Q: What does LAK on r2SCAN geometries give for a Ga atom (neighbours O at 1.82, 1.82, 1.84 and 1.91 Å; nearest metal Zn at 2.99 Å; 4.48 Å from the defect) at an O vacancy (charge +1; the missing O was bonded to 1 In and 3 Zn; nearest metals In at 1.8 Å, Zn at 2.2 Å, Zn at 2.4 Å, Zn at 2.5 Å and Ga at 3.5 Å) in a-InGaZnO$_{4}$ model prepared by cooling at 270 K/ps (remark: a learned potential made the glass; it may ionize in a larger cell; this form is never the stable one in HSE06)?
A: The net s spin on the atom (in its PAW sphere) is 0.006 electrons, the net p spin on the atom (in its PAW sphere) is 0.005 electrons and the net d spin on the atom (in its PAW sphere) is 0.001 electrons.

Q: What does harmonic transition-state theory on r2SCAN+rVV10//rev-vdW-DF2 give for the reaction CH3CH2CH3* → CH3CH2CH2* + H* on Al/Ni-terminated NiAl(110) (remark: the same calculation in rev-vdW-DF2 missed its lab check on barriers)?
A: The log10 of the forward rate constant in s⁻¹ (200 °C) is -0.4, the log10 of the forward rate constant in s⁻¹ (300 °C) is 1.7, the log10 of the forward rate constant in s⁻¹ (400 °C) is 3.2, the log10 of the backward rate constant in s⁻¹ (300 °C, per site at unit coverages) is 6.3 and the log10 of the reaction probability per collision from the gas (300 °C) is -10.9.

Q: What does r2SCAN+rVV10//rev-vdW-DF2 give for CO$_{2}$ adsorbed on the Si-terminated NbSi$_{2}$(10-12) surface (remark: the same calculation in rev-vdW-DF2 missed its lab check on binding energies; the surface itself rearranges; some starts fell apart, so it may be short-lived)?
A: The harmonic free energy of adsorption at 10 Pa (200 °C) is 0.49 eV, the harmonic free energy of adsorption at 10 Pa (300 °C) is 0.73 eV and the harmonic free energy of adsorption at 10 Pa (400 °C) is 0.96 eV.

Q: What does hybrid DFT (HSE06) give for interstitial-type H defect near the boundary of non-crystalline HfO$_{2}$ on non-crystalline In$_{2}$O$_{3}$ (on the a-In$_{2}$O$_{3}$ side, 6.8 Å from interface 2, bonds: 1 O at charge +1, 2 In at charge -1) (remark: one site in one model; one charge is only metastable; not converged with the cell's size; this method missed its lab check; includes rebonding)?
A: The vertical level above valence band of amorphous In2O3 (charge 0 to +1) is 0.31 eV, the relaxation energy after the vertical transition (charge 0 to +1) is 5.64 eV and the mass-weighted displacement ΔQ between the charge states (+1/0) is 14.8 amu^½ Å.

Task: estimate the scalar-relativistic LDA result for an isolated pair of neutral Zn and Kr atoms (lowest electronic state found, relative to the separate atoms) (remark: not checked against measurements).
Answer: interaction energy (1.2 Å apart) 50.26 eV, interaction energy (1.3 Å apart) 33.54 eV, interaction energy (1.4 Å apart) 22.56 eV, interaction energy (1.5 Å apart) 15.30 eV, interaction energy (1.6 Å apart) 10.48 eV and interaction energy (1.8 Å apart) 5.091 eV

Q: What does ωB97X-D3(BJ) give for gaseous ScH(OMe)2⁻ (doublet, anion of: hydridodimethoxoscandium)?
A: The Sc-H distance (center to ligand) is 1.914 Å, the Sc-O distance (center to ligand) is 1.912 Å, the H-Sc-O angle is 111 degrees and the O-Sc-O angle is 116 degrees.

Q: What does DFT (r2SCAN) give for a hydroxyl's H at interstitial H (charge +1) in amorphous oxide with a metal composition of In:Ga:Zn = 2:1:1 (remark: such values missed their lab check, which had only other elements; a learned potential made the glass; some sites aren't minima in HSE06; some sites include a lasting rearrangement of the glass)?
A: The size of the quadrupole coupling C_Q of ²H (mean over the 4 sites where its O is bonded to 1 In, 1 Ga and 1 Zn) is 0.165 MHz.

Task: estimate the r2SCAN+rVV10 result for a free-standing (001) film of 6 cation layers cut from anatase (I41/amd) TiO2 (2×2 cell, with 3 × (O replaced by 2 F) on each face per 57 Å² cell) (remark: not checked against measurements).
Answer: mean bond length of O bound to 3 cations (at the surface) 1.96 Å and mean Bader charge of O bound to 3 cations (at the surface) -1.18 e

Task: estimate the DFT (r2SCAN) result for Lu-substituted AlN in the zinc blende structure, with a Lu cation site fraction of 41.7% (σ = 0, single SQS configuration, Al$_{28}$Lu$_{20}$N$_{48}$) (remark: not checked against measurements).
Answer: energy relative to the wurtzite phase 101.6 meV per formula unit

Task: estimate the DFT-LDA result for Be and Si co-doped wurtzite AlN (25% and 25% of cation sites, respectively) (σ = 0, single SQS configuration, Al$_{24}$Be$_{12}$Si$_{12}$N$_{48}$) (remark: the same calculation in r2SCAN+rVV10 missed its lab check).
Answer: electromechanical coupling kt² 4.5 %

Q: What does ωB97M-V/SMD//B3LYP-D4 with no outer waters give for the complexation equilibrium [Fe(NO$_{3}$)$_{2}$(H$_{2}$O)$_{4}$]⁺ + NO$_{3}$⁻ ⇄ [Fe(NO$_{3}$)$_{3}$(H$_{2}$O)$_{2}$] + 2 H$_{2}$O in water (ligand, in any protonation state: nitrate) (remark: this method missed its lab check; the method's mean absolute error on like measurements is 8.1 log units)?
A: The log10 of the binding constant at 25 °C is 5.6 and the standard Gibbs energy of reaction at 25 °C is -32.1 kJ/mol.

Q: What does PBE0-D3(BJ)//ωB97X-D3(BJ) give for the gas-phase dissociation EtCp → C7H8 (SMILES CCC1=CC=C[C]1) + H (parent molecule: ethylcyclopentadienyl radical) (remark: not checked against measurements)?
A: The bond dissociation energy at 0 K is 4.75 eV.